Calculated properties

According to r²SCAN, AlScIn2N4 (Cmmm) has an electron band mass of 0.18 m₀.
According to r2SCAN+SOC, Mg4N2BrI (R-3m) has an electron band mass of 0.20 m₀.
At the LDA level, CsZnInF6 (P312) shows an electron band mass of 0.59 m₀.
According to PBEsol, MgBeSi2P4 (I-4) has an electron band mass of 0.42 m₀.
According to r²SCAN, In5P3As2 (I-4m2) has an electron band mass of 0.04 m₀.
At the r2SCAN+D3(BJ) level, CsZn4P2As (P4/mmm) shows an electron band mass of 0.22 m₀.
At the r2SCAN+SOC level, Na3H2F (Immm) shows an electron band mass of 0.53 m₀.
At the TPSS level, Ba4TeO3 (Pm-3m) shows an electron band mass of 0.44 m₀.
At the HISS level, Ba2CaB2S6 (C2/m) shows an electron band mass of 0.74 m₀.
At the r²SCAN level, LiZn2GaO4 (I-42m) shows an electron band mass of 0.30 m₀.
According to TASK, Ba2Mg2SiGe (Pmc21) has an electron band mass of 0.88 m₀.
According to MGGAC, Sr4Po3S (Pm-3m) has an electron band mass of 0.36 m₀.